Formula & Symmetry & System & Theory & Remark & Result \\
\hline
monoclinic NaLi$_{3}$C$_{2}$O$_{6}$ & No. 12 & - & MACE-MPA-0 (machine-learned potential) & doubtful: the cell and its end members may not have kept one structure & enthalpy of mixing ΔH$_{mix}$ from the C2/m end members Na$_{2}$CO$_{3}$ and Li$_{2}$CO$_{3}$ 33.52 meV/atom \\
tetragonal CoPtSi$_{4}$ & No. 123 & cobalt-site copper, substitution level 1/4 & LDA & - & DOS within ~0.4 eV of E$_{F}$ 0.223 states/eV per atom \\
cubic SrHF & No. 216 & - & PBE+D3(BJ) & doubtful: the result may have an error that comes from the set-up or the analysis & highest zone-center phonon frequency of the computed cell 988.1 cm-1 \\
monoclinic YAl$_{3}$P$_{4}$ & No. 8 & - & PBEsol & - & electron band mass 0.56 m₀ \\